Calculated properties

According to r²SCAN + a Boltzmann size-effect model, B2 RuGa in Pm-3m (J ⟂ [100] within the (001) surface plane, single crystal, Fuchs-Sondheimer-type diffuse surfaces with p = 0) (remark: not checked against measurements; its bulk resistivity comes from a calculation that missed its lab check) has a line resistivity at 295 K (5 nm CD, aspect ratio 1) of 19.6 micro-ohm cm, a line resistivity at 295 K (10 nm CD, aspect ratio 1) of 14.8 micro-ohm cm and a line resistivity at 295 K (20 nm CD, aspect ratio 1) of 12.4 micro-ohm cm.